1. Hg4SeTeS2 (Pmm2): DFT-PBEsol highest zone-centre vibration of the computed cell 255.7 cm⁻¹, energy of mixing from Hg4SeTe3 and Hg4SeS3 in the Pmm2 structure 15.09 meV/atom
2. trigonal Ca3PbI8 (P-3m1): PET-MAD-S 1.6+D3(BJ) (machine-learned potential) highest zone-centre vibration of the computed cell 210.4 cm⁻¹, energy of mixing from PbI2 and CaI2 in the P-3m1 structure -2.658 meV/atom
3. cubic BaSrTi2O6 (Fm-3m): DFT-PBE highest zone-centre vibration of the computed cell 756.5 cm⁻¹
4. M'-LuTaO4 (P2/c): SevenNet-0 (machine-learned potential) (remark: doubtful: it relaxed to a cell whose proportions differ from the given one's by over 8%) highest zone-centre vibration of the computed cell 783.8 cm⁻¹
5. cubic Pb4TeS3 (Pm-3m): MACE-MPA-0 (machine-learned potential) highest zone-centre vibration of the computed cell 109.2 cm⁻¹
6. Ge2BiSbTe2Se3 (Cm): MACE-MPA-0 (machine-learned potential) highest zone-centre vibration of the computed cell 178.7 cm⁻¹
7. tetragonal Li2ICl (P4/mmm): DFT-PBE highest zone-centre vibration of the computed cell 308.9 cm⁻¹
8. BiSbO2Br2, sheet: PET-OMat-S (machine-learned potential) highest zone-centre vibration of the computed cell 506.6 cm⁻¹